[PBEsol] Cu2CdGeSe3Te in No. 8: formation energy per atom = -0.3 eV atom⁻¹
[LDA] cadmium metagermanate in No. 167 (remark: doubtful: it includes the strain energy of another functional's geometry): formation energy per atom = -1.7 eV atom⁻¹
[r²SCAN+rVV10] AgAuS2 in C2/m: formation energy per atom = -0.2 eV atom⁻¹
[SCAN+rVV10] AuZn3 in No. 25: formation energy per atom = -0.2 eV atom⁻¹ [experiment: AuZn3 (Pm-3n): formation enthalpy -93.8 kJ/mol (298 K)]
[MACE-MPA-0 (machine-learned potential)] Ta2Au in Fmmm: formation energy per atom = -0.1 eV atom⁻¹
[BEEF-vdW] Pd4In3Sn3 in No. 156 (remark: doubtful: it includes the strain energy of another functional's geometry): formation energy per atom = -0.3 eV atom⁻¹
[r²SCAN+rVV10] NiCoSn8 in No. 21 (remark: doubtful: it includes the strain energy of another functional's geometry): formation energy per atom = 0.0 eV atom⁻¹
[r2SCAN] La3Co7Pd2 in No. 166: formation energy per atom = -0.1 eV atom⁻¹
[PBEsol] Hf2Nb3Te4 in No. 8: formation energy per atom = -0.6 eV atom⁻¹
[LDA] IrRh3 in Pm-3m: formation energy per atom = 0.0 eV atom⁻¹
[N12] Cd6SSe2Te3 in No. 25: formation energy per atom = -0.4 eV atom⁻¹
[TM] KInAs in No. 12: formation energy per atom = -0.4 eV atom⁻¹
[r²SCAN+D3(BJ)-ATM] Au3GaTe4 in I-42m: formation energy per atom = -0.1 eV atom⁻¹
[MACE-MPA-0 (machine-learned potential)] Ti3Pd3Si2Ge in No. 174: formation energy per atom = -0.8 eV atom⁻¹
[OFR2] Pt3SiGe4 in No. 6 (remark: doubtful: it includes the strain energy of another functional's geometry): formation energy per atom = -0.3 eV atom⁻¹
[WC] Pd6CoAl2 in No. 69 (remark: doubtful: it includes the strain energy of another functional's geometry): formation energy per atom = -0.5 eV atom⁻¹
[PBEsol] InTeO3H in No. 2: formation energy per atom = -0.9 eV atom⁻¹
[r²SCAN+D3(BJ)] SbS2 in No. 12, started as C2/m: formation energy per atom = -0.3 eV atom⁻¹
[PBEsol] ZnHfO3 in No. 148: formation energy per atom = -2.7 eV atom⁻¹
[RPA@r²SCAN] Ti2AlC MAX phase in P63/mmc (remark: doubtful: it includes the strain energy of another functional's geometry): formation energy per atom = -0.7 eV atom⁻¹
[r2SCAN] La4SnSbTe2 in No. 10: formation energy per atom = -1.6 eV atom⁻¹
[r²SCAN+rVV10] Hf3TaS5Te3 in No. 156: formation energy per atom = -1.4 eV atom⁻¹
[PBEsol] AuAlS2 in No. 84 (remark: doubtful: it relaxed to a cell whose proportions differ from the given one's by over 8%): formation energy per atom = -0.7 eV atom⁻¹
[PBEsol] Cu4Cl2IBr in I-4: formation energy per atom = -0.4 eV atom⁻¹